Formula; Space group; System; Functional; Result; measured
Sn₃O₄F₄; #115; -; r2SCAN+rVV10; E_form -2.24 eV atom⁻¹; -
Si(SO₄)₂; #58; -; HSE06; "HSE06 conduction-band complexity factor 1; HSE06 electron effective mass along the lightest direction 0.35 m_0; effective mass m* of electrons along the axis of largest mass from the HSE06 hybrid functional 0.64 m_0; smallest HSE06 direct gap between the first and second conduction bands near the band edge 2.66 eV; assured n-type complexity factor calculated with the HSE06 hybrid functional 1; assured m*_DOS,e (HSE06) 0.48 m_0"; -
TlPb₇; #225; -; r2SCAN; E_form 0.00 eV atom⁻¹; -
BaCu3; R-3m; (0001) surface, slab: large; r2SCAN; "r2SCAN-calculated hydrogen adsorption energy ΔE_H -0.51 eV; adsorption energy of CH₃ calculated with the r²SCAN functional 0.16 eV; r2SCAN adsorption energy of H relative to that of CH₃ -0.67 eV"; -
Ca2Ni9B; P6/mmm; -; r2SCAN, from the Fermi surface; ⟨ωp⟩ 2.88 eV; -
Bi₂In₃O₈; #12; -; r2SCAN; B0 123 GPa; -
Pt₂BiSb; #187; -; r2SCAN+rVV10; volume 21.7 Å³/atom; -
GaS; #58; -; HSE06; calculated electronic band gap 2.65 eV; GaS (phase not stated): band gap = 2.5 eV (indirect, bulk)
Be₃(PO₄)₂; #146; -; r2SCAN; magnetic moment per atom 0.00 Bohr magnetons per atom; -
NaAcS₂; #166; (0001) face; r2SCAN+rVV10; IP 4.32 eV; -
Y₇Cr₈O₂₄; #8; -; r2SCAN; "ρ_calc 5.54 g cm⁻³; energy relative to competing phases 36 meV per atom; atomization energy per atom 6.24 eV atom⁻¹"; -
ZnAu₂SnS₄; #82; -; HSE06; "calculated smallest direct gap 0.48 eV; calculated Eg (with SOC) 0.38 eV"; -
O3-NaCoO2; R-3m; -; HSE06; magnetic moment per atom 0.00 Bohr magnetons per atom; -
CmN; Fm-3m; (100) surface, slab: large; BEEF-vdW, on RPBE's structures; E_ads(H) from BEEF-vdW 0.04 eV; -
α-MnS; #225; -; r2SCAN; "largest atom-resolved magnetic moment 4.30 μB; magnetic polarization J 0.00 T; energy of the lowest non-ferromagnetic order relative to the ferromagnetic state -116 meV per magnetic atom"; ordered moment = 5 μB (α, for Mn, 4.2 K)
WIr₆; #176; (101̄0) face; r2SCAN; surface formation energy 3.13 J m⁻²; -
Sr₃Bi₄O₉; #143; -; HSE06; calculated smallest direct gap 3.22 eV; -
AgCd₁₁Zn₄Te₁₅F; #8; (110) face; r2SCAN; surface formation energy 0.26 J m⁻²; -
alpha-ZrSi; #62; elements: metals; r2SCAN; ΔE for the lowest-energy site swap of two unlike atoms 5.68 eV; -
Co₂ScO₂(BO₃); #55; -; r2SCAN; "modulus of rigidity 67 GPa; Young's modulus of elasticity 178 GPa"; -
PbMgTeO₆; #102; -; r2SCAN+rVV10; "ρ_calc 7.07 g cm⁻³; atomization energy per atom 4.31 eV atom⁻¹"; -
TaSbO4F2; P32; -; HSE06; calculated smallest direct gap 5.17 eV; -
MnP-type ZrTe; -; -; r2SCAN; magnetic moment per atom 0.00 Bohr magnetons per atom; -
In4GaSbAs4; I-4; -; HSE06; E_form -0.32 eV atom⁻¹; -